revPBE+D3(BJ) predicts that tetragonal Cd$_2$PbSSe$_2$ [I$\bar{4}$m2] (remark: without LO-TO splitting) has a top optical phonon of 258 cm-1.